First-principles data

Compound  Symmetry  System  Theory  Remark  Result
La4Hf3O12  R-3  -  HSE06  -  volume 13.5 Å³/atom
Ru₂Ni₃Al₅  Cmmm  (100) slab, thickness t = 8.1 Å  r2SCAN  -  surface energy 2.19 J m-2
monoclinic lithium barium phosphate  -  Si-on-P substitution, 1 out of 6  PBEsol  -  total magnetization of the cell 1 Bohr magnetons; max. atomic spin moment m_s 0.213 Bohr magnetons
SrNiAgGe  P4/nmm  -  PBEsol  without LO-TO splitting  highest Γ-point phonon frequency 265 1/cm